According to PBEsol, Cu3Au-type SnPt3 (external pressure of 3 GPa) has a C44 of 85.05 GPa, a polycrystalline Poisson's ratio ν (Hill average) of 0.364, a longitudinal wave speed cL in a polycrystal of 4.332 km/s, a polycrystalline shear wave velocity of 2.000 km/s and a Debye temperature from elastic constants of 266.9 K.